DFT results

According to r²SCAN+rVV10, Se7S [I4/mmm] (remark: doubtful: it includes the strain energy of another functional's geometry) has a formation energy of 0.3 eV per atom.
At the GGA-PBE level, WNbS4 [Pmmn] (remark: doubtful: it includes the strain energy of another functional's geometry) shows a formation energy of -1.0 eV per atom.